Calculated properties

compound  space group  functional  remark  ΔE_mix vs. C2/m Zr4Ta2C5 and C2/m Zr4Ta2Si5 [meV per atom]
monoclinic Zr4Ta2Si3C2  C2  AM05  doubtful: it includes the strain energy of another functional's geometry  197.3